First-principles data

a shorted capacitor of polar (Pca21) Hf0.5Zr0.5O2 (001) between Si-ended CoSi2(001) electrodes, 8 cation planes thick, ordered alloy, fluorite-type CoSi2 strained to fit the film, abrupt single-domain model, polarization counted from cubic fluorite, with 1/2 O added for each outermost cation at its top interface, polarized toward the top interface, at the interface that the polarization points toward; r2SCAN+rVV10 (remark: not checked against measurements; the electrode is strained by up to 5.1%); number of contacts per unit area between film O and electrode Si atoms: 11.4 per nm²; minimum distance between O in the film and Si in the electrode: 1.68 Å; mean separation of film O and electrode Si atoms in contact across the interface: 1.72 Å; number of contacts per unit area between film Zr and electrode Si atoms: 15.1 per nm²; minimum distance between Zr in the film and Si in the electrode: 2.99 Å; mean separation of film Zr and electrode Si atoms in contact across the interface: 3.13 Å